Simulation summary

Task: estimate the B3LYP-D4/C-PCM with no outer waters result for the aqueous species Bi(H2PO4)(OH)(H2O)4⁺ (pentagonal pyramidal, singlet, ligand bound by 1 phosphoryl O, protonated at phosphoryl O ×2; ligand, in any protonation state: phosphate).
Answer: bond length from Bi to the ligand's phosphoryl O 2.326 Å, Bi–OH distance 2.145 Å, shortest Bi–O(aqua) bond length 2.485 Å and maximum Bi–O distance to coordinated water 2.603 Å